Calculated properties

r2SCAN on HSE06 geometries gives C on Si's site next to N on O's site in α-quartz SiO2 (P3221) (charge 0, spin 1/2, about C1 symmetry, nucleus: O with 1 C at 1.39 Å and 1 Si at 1.64 Å, 2.26 Å from the atom with the most spin) (remark: in a test radical the isotropic part was over 25% off the all-electron value) an isotropic ¹⁷O hyperfine coupling a of -32.7 MHz and an axial ¹⁷O hyperfine coupling b (A∥ = a + 2b) of -11.1 MHz. HSE06 predicts that a Fe_i center in monoclinic HfO2 (P21/c, monoclinic) (charge 0, spin 1, about C1 symmetry, nucleus: O with 1 Fe at 2.04 Å and 4 Hf at 2.16 to 2.32 Å, 2.04 Å from the atom with the most spin) has an isotropic ¹⁷O hyperfine coupling a of -10.6 MHz, an axial ¹⁷O hyperfine coupling b (A∥ = a + 2b) of -0.85 MHz, a quadrupole coupling eQVzz/h of ¹⁷O of -2.04 MHz, a field-gradient asymmetry η of 0.87, a net spin on the atom (in its Voronoi cell) of -0.004 electrons and a net s spin on the atom (in its PAW sphere) of 0.002 electrons.